{"formula": "L12 NbCo3", "sg": "Pm-3m", "xc": "DFT (PBE)", "density of states within about 0.4 eV of the Fermi level [states/eV per atom]": 1.039}